Simulation summary

crystal & system & method & remark & oxygen-17 quadrupolar coupling C_Q [MHz] & electric field gradient asymmetry parameter \\
\hline
melt-quenched amorphous InGaZnO₄ (quench rate 3 K/ps) & O atom (bonded to 2 In, 1 Ga and 1 Zn; to 2 In and 1 Ga without the defect; 3.56 Å from the defect) at interstitial H (charge -1; as a hydroxyl; nearest metals Ga at 2.4 Å, Zn at 2.6 Å, Ga at 2.6 Å, In at 2.7 Å and In at 2.9 Å) & r2SCAN & such values missed their lab check; a learned potential made the glass; metals trap two of the electrons, and in HSE06 such forms are almost never as stable as charge +1; includes a lasting rearrangement of the glass & -1.93 & 0.86 \\